Simulation summary

Hf₂Mo (I4/mmm, tetragonal) was studied in r2SCAN meta-GGA, where its average volume per atom equals 19.8 Å³/atom.

Within DFT (PBEsol), Zr₂Hf₂CoIrSi₄ (C222, orthorhombic) (in the Zr₂Ta₂CoIrSi₄ lattice) is found to have a net magnetization of 0.09 μB/atom.

Within SevenNet-l3i5 (machine-learned potential), TiVW₂ (P4/mmm, tetragonal) is found to have a heat of formation of -0.13 eV per atom.

Within DFT (PBEsol), Au₃VSe₄ (P4̄3m, cubic) (biaxial ε∥ = -0.75%, (110) plane) is found to have a lowest Γ-point phonon frequency excluding acoustic modes (imaginary reported as negative) of 31.26 1/cm.